Computed values

Ni₃B [Cmcm] by r2SCAN -> lowest-energy plasmon 19.76 eV
L12 Fe₃Pt by r2SCAN -> lowest-energy plasmon 23.07 eV
CaPtGe2 [Cmcm] by r2SCAN -> lowest-energy plasmon 14.71 eV
TmPtIn [P6̄2m] by r2SCAN -> lowest-energy plasmon 12.08 eV, width of the photon-energy range with hyperbolic dispersion 0.00 eV
Rh4Pt2In2B [I4/mmm] by r2SCAN -> lowest-energy plasmon 21.78 eV, width of the photon-energy range with hyperbolic dispersion 0.00 eV
Zr3Ni20B6 [Fm-3m] by r2SCAN -> lowest-energy plasmon 17.91 eV
YbMnSb2 [P4/nmm] by r2SCAN -> lowest-energy plasmon 14.51 eV, width of the photon-energy range with hyperbolic dispersion 0.03 eV
ScFeC2 [P4/nmm] by r2SCAN -> lowest-energy plasmon 14.49 eV, width of the photon-energy range with hyperbolic dispersion 0.12 eV
Ti₈ON₃ [C2/m] by r2SCAN -> lowest-energy plasmon 12.61 eV, width of the photon-energy range with hyperbolic dispersion 0.00 eV
CaYAuSi₃ [Fmmm] by r2SCAN -> lowest-energy plasmon 14.07 eV
PrB₂C₂ [P4/mbm] by r2SCAN -> lowest-energy plasmon 1.51 eV, width of the transparency window above the plasmon 0.00 eV
ZrNiIr [P6₃/mmc] by r2SCAN -> lowest-energy plasmon 8.34 eV, width of the photon-energy range with hyperbolic dispersion 0.00 eV
Sc₆InS₄ [Cmcm] by r2SCAN -> lowest-energy plasmon 12.26 eV
TaIrSi [Pnma] by r2SCAN -> lowest-energy plasmon 21.58 eV, width of the photon-energy range with hyperbolic dispersion 0.00 eV
HfRhGa [P6̄2m] by r2SCAN -> lowest-energy plasmon 15.88 eV, width of the photon-energy range with hyperbolic dispersion 0.00 eV
SrPdCd₂ [Cmcm] by r2SCAN -> lowest-energy plasmon 7.52 eV, width of the photon-energy range with hyperbolic dispersion 0.00 eV